ZrMnSi2 in Immm, (103) surface by DFT (r2SCAN) → surface energy γ 1.83 J/m^2
rock-salt RbBr in Fm-3m by DFT (r2SCAN) → mass density 3.31 g/cm³, formation energy ΔE_cp relative to the most competing phases -310 meV/atom, atomisation energy per atom 3.03 eV/atom [measured: density = 3.3 g/cm³ (initial density of shock-compression sample), cohesive energy = 3.05 eV per atom]
ZnGaAlO4 in Imma by hybrid DFT (HSE06) → calculated E_g^dir 5.24 eV
CsCl-type GaIr by DFT (r2SCAN) → magnetization M 0.00 μ_B/atom
K2NiF4-type K2CoF4 in I4/mmm by DFT (r2SCAN) → formation energy per atom -2.72 eV/atom
Zn2Ge2As3P in C2 by DFT (r2SCAN) → average volume per atom 21.8 Å³ per atom
Sn2ScLi in Cmcm by DFT (r2SCAN) → magnetization M 0.00 μ_B/atom
Mg4BaSi3 in P4/mmm by DFT (r2SCAN) → mass density 2.89 g/cm³, formation energy ΔE_cp relative to the most competing phases -10 meV/atom, density of states at the Fermi level 0.11 per eV per atom